First-principles data

Compound  Symmetry  Case  experiment  Functional  Remark  Result
copper disulfide (CuS2)  R-3m  -  CuS2 (pyrite, Pa-3): band gap = 0 eV (a metal, no gap)  HSE06  -  calculated VBM–CBM gap 0.00 eV
ordered Mg0.5Cd0.5Se0.5Te0.5  Cc  -  -  r²SCAN+D3(BJ)-ATM  -  hole effective mass mh* harmonically averaged over directions 0.398 m0
BiNa2Te4Y  P2/m  lead at the bismuth position, 1 of 4 replaced  -  r2SCAN  -  substitution energy 0.35 eV
YFe2GeP  I4mm  -  -  LDA  -  E_f -0.95 eV atom⁻¹
Ba2IrO4  I4/mmm  (001) surface, 19.8 Å film  -  TM  -  N(E) within ~0.2 eV of EF 0.546 states/eV per atom
beta-bismuth ferrite  -  (100) surface, 5.5-Å-thick slab  -  HSE06  not the ground state  IP 5.89 eV
AgZn2Zr3  P4/mmm  neutral zirconium monovacancy (8-fold site), 24 atoms per supercell  -  PBEsol  -  N(E) within ~0.4 eV of EF 0.906 states/eV per atom
As4Ti4Zr3  Immm  neutral native zirconium interstitial, 33 atoms per supercell  -  HSE06  -  N(E) within ~0.4 eV of EF 0.409 states/eV per atom
FeLaSi3  I4mm  (100) surface, 8.3-Å-thick slab  -  r²SCAN+rVV10  doubtful: the cells may be in different spin or electronic states, so their differences needn't come from the stated change  surface energy 1.57 J/m^2
ordered Al0.5Ga0.5PTe2Se2  P1  -  -  vdW-DF3-opt1  doubtful: it relaxed to a cell whose proportions differ from the given one's by over 8%  E_f -0.15 eV atom⁻¹
niobium diarsenide (NbAs2)  C2/m  (100) surface, 4.1-Å-thick slab  -  SCAN  doubtful: it includes the strain energy of another functional's geometry  surface energy 1.15 J/m^2
Na4Al2Sc2Te3Se5  Cm  -  -  PBEsol  -  calculated VBM–CBM gap 0.29 eV
CoPt2Cu  I4/mmm  (100) surface, 3.8 Å film  -  EAM (force field)  -  surface energy 2.59 J/m^2
AlCl6Co  -  germanium at the cobalt position in a sheet, 1 of 4 replaced  -  HSE06  doubtful  IP 7.46 eV
dolomite-type B2BaO6Sn  -  bismuth at the tin position, 1 of 4 replaced  -  mTASK  -  M_tot per cell 1 Bohr magnetons; highest spin moment of any atom 0.196 Bohr magnetons
Hf3TiMo2C4N2  C2  -  -  HSE06  doubtful: the cell and its end members may not have kept one structure  energy of mixing ΔE_mix (reference states: Hf2MoC2N and Ti2MoC2N, both in space group Imm2) 3.466 meV atom⁻¹
Ti3Ir2In3  P-62m  (10-10) surface, 19.0 Å film  -  PBEsol  -  surface energy 2.00 J/m^2
AlMgPt6  P4/mmm  neutral platinum-on-aluminum antisite, pure-element reservoirs, 32-atom supercell  -  vdW-DF-cx  doubtful: it includes the strain energy of another functional's geometry  formation energy 3.17 eV
Au4Cu3Zn  C2/m  Pd substituting for Cu (next to 8 Au and 4 Zn), 1 in 12  -  PET-OMat-S (machine-learned potential)  -  substitution energy -0.41 eV
Rh5SiZn4  P4/mmm  -  -  optB86b-vdW  -  N(E) within ~0.2 eV of EF 0.420 states/eV per atom
AsIn3Sb2  C2/m  (100) surface, 9.1-Å-thick slab  -  r2SCAN  -  nearest-neighbor distance averaged over all atoms 2.844 angstrom; separation of the film's two opposite outermost atomic planes 8.661 angstrom; shortest interatomic contact 2.398 angstrom
ordered Hf0.75Zr0.25IrSn  Pm  -  -  PBEsol  -  N(E) within ~0.4 eV of EF 0.479 states/eV per atom; energy of mixing ΔE_mix (reference states: HfIrSn and ZrIrSn, both in space group Pnma) 0.046 meV atom⁻¹
Cl6Cs2Th  Fm-3m  (111) surface, 18.5-Å-thick slab  -  HSE06  -  CBM depth below vacuum 1.38 eV
AlCr  Fd-3m  neutral chromium-on-aluminum antisite, 32 atoms per supercell  -  r2SCAN  doubtful  M_tot per cell 2.999 Bohr magnetons; highest spin moment of any atom 3.215 Bohr magnetons